Computed values

r2SCAN+rVV10//rev-vdW-DF2 run on solid Fe(C5F5)(C5H5) (C5F5 has SMILES Fc1c(F)c(F)[c-](F)c1F), molecular crystal, space group P21/m, 2 formula units per primitive cell (remark: the same calculation in rev-vdW-DF2 missed its lab check on differences between like compounds; melting and decomposition are ignored) finished: decimal logarithm of the saturated vapour pressure in Pa at 0 °C = -1.9, decimal logarithm of the saturated vapour pressure in Pa at 25 °C = -0.6, decimal logarithm of the saturated vapour pressure in Pa at 50 °C = 0.6, decimal logarithm of the saturated vapour pressure in Pa at 100 °C = 2.4, T_sub(P_vap = 1 Torr) = 364 K
rev-vdW-DF2 run on solid Fe(C6H8P)(C5H5) (C6H8P has SMILES PCc1cc[cH-]c1), molecular crystal, space group P21/c, 4 formula units per primitive cell (remark: this method missed its lab check on differences between like compounds; melting and decomposition are ignored; this method overstates metal-organics' vapor pressures, on average over tenfold; this functional's sublimation energies depend on the pseudopotentials) finished: decimal logarithm of the saturated vapour pressure in Pa at 25 °C = -0.6, decimal logarithm of the saturated vapour pressure in Pa at 75 °C = 1.7, decimal logarithm of the saturated vapour pressure in Pa at 125 °C = 3.5, T_sub(P_vap = 1 Torr) = 358 K
r2SCAN-D4//rev-vdW-DF2 run on solid Ce2(OtBu)8, molecular crystal, space group P21/c, 2 formula units per primitive cell (remark: the same calculation in rev-vdW-DF2 missed its lab check on differences between like compounds; melting and decomposition are ignored; this method overstates metal-organics' vapor pressures, on average over tenfold; a very soft mode may overstate the entropy and pressure) finished: decimal logarithm of the saturated vapour pressure in Pa at 25 °C = -1.7, decimal logarithm of the saturated vapour pressure in Pa at 50 °C = 0.2, decimal logarithm of the saturated vapour pressure in Pa at 100 °C = 3.2, decimal logarithm of the saturated vapour pressure in Pa at 150 °C = 5.5, T_sub(P_vap = 1 Torr) = 353 K
r2SCAN+rVV10//rev-vdW-DF2 run on solid Ni(C9H21Si2)2 (C9H21Si2 has SMILES C[Si](C)(C)C=C[CH-][Si](C)(C)C), molecular crystal, space group P-1 (remark: the same calculation in rev-vdW-DF2 missed its lab check on differences between like compounds; melting and decomposition are ignored) finished: decimal logarithm of the saturated vapour pressure in Pa at 25 °C = -3.7, decimal logarithm of the saturated vapour pressure in Pa at 100 °C = 0.5, decimal logarithm of the saturated vapour pressure in Pa at 150 °C = 2.5, decimal logarithm of the saturated vapour pressure in Pa at 200 °C = 4.0, T_sub(P_vap = 1 Torr) = 413 K
r2SCAN-D4//rev-vdW-DF2 run on solid Pd(C10H5F7NO)2 (C10H5F7NO has SMILES [O-]C(=Cc1ccccn1)C(F)(F)C(F)(F)C(F)(F)F), molecular crystal, space group P21/c, 2 formula units per primitive cell (remark: the same calculation in rev-vdW-DF2 missed its lab check on differences between like compounds; melting and decomposition are ignored; this method overstates metal-organics' vapor pressures, on average over tenfold; a very soft mode may overstate the entropy and pressure) finished: decimal logarithm of the saturated vapour pressure in Pa at 25 °C = -8.1, decimal logarithm of the saturated vapour pressure in Pa at 175 °C = 0.9, decimal logarithm of the saturated vapour pressure in Pa at 225 °C = 2.7, decimal logarithm of the saturated vapour pressure in Pa at 275 °C = 4.1, T_sub(P_vap = 1 Torr) = 482 K
r2SCAN-D4//rev-vdW-DF2 run on solid C16H41N3Si3 (SMILES CC(C)N=C(N(C(C)C)[Si](C)(C)C)N([Si](C)(C)C)[Si](C)(C)C), molecular crystal, space group P-1, 2 formula units per primitive cell (remark: the same calculation in rev-vdW-DF2 missed its lab check on differences between like compounds; melting and decomposition are ignored) finished: decimal logarithm of the saturated vapour pressure in Pa at 25 °C = -0.4, decimal logarithm of the saturated vapour pressure in Pa at 100 °C = 3.0, decimal logarithm of the saturated vapour pressure in Pa at 150 °C = 4.5, decimal logarithm of the saturated vapour pressure in Pa at 200 °C = 5.8, T_sub(P_vap = 1 Torr) = 351 K
PBE0-D4//rev-vdW-DF2 run on solid Cr(C13H15)2 (C13H15 has SMILES CC(C)(C)[c-]1ccc2ccccc21), molecular crystal, space group P21/c, 2 formula units per primitive cell (remark: the same calculation in rev-vdW-DF2 missed its lab check on differences between like compounds; melting and decomposition are ignored; this method overstates metal-organics' vapor pressures, on average over tenfold) finished: decimal logarithm of the saturated vapour pressure in Pa at 25 °C = -3.7, decimal logarithm of the saturated vapour pressure in Pa at 150 °C = 2.6, decimal logarithm of the saturated vapour pressure in Pa at 200 °C = 4.1, decimal logarithm of the saturated vapour pressure in Pa at 250 °C = 5.4, T_sub(P_vap = 1 Torr) = 410 K
rev-vdW-DF2 run on solid Cd(diglyme)(hfac)2, molecular crystal, space group P-1, 4 formula units per primitive cell (remark: this method missed its lab check on differences between like compounds; melting and decomposition are ignored; this method overstates metal-organics' vapor pressures, on average over tenfold; this functional's sublimation energies depend on the pseudopotentials) finished: decimal logarithm of the saturated vapour pressure in Pa at 25 °C = -3.2, decimal logarithm of the saturated vapour pressure in Pa at 75 °C = 0.1, decimal logarithm of the saturated vapour pressure in Pa at 125 °C = 2.6, decimal logarithm of the saturated vapour pressure in Pa at 175 °C = 4.5, T_sub(P_vap = 1 Torr) = 388 K